Sb_5 on Ru(0001)-(2×2)-O (0.25 ML, hcp sites) (lowest-energy geometry found, no chemical reaction with the support) was studied in r²SCAN+rVV10 (remark: this method missed its lab check; rests on an intact structure that is metastable against reacting with the surface; the slab's magnetism may be an artefact), where its ΔE of fission into supported clusters of size 3 and 2 equals -0.84 eV.